Computed values

With DFT-r2SCAN, we obtain for a Hf$_{2}$NbC$_{3}$(0 0 1) slab [I4/mmm] (20.4 Å thick) a mean distance to the nearest neighbour of 2.239 Å, a distance between the film's outermost nuclei of 18.22 Å and a shortest distance between two atoms of 2.175 Å.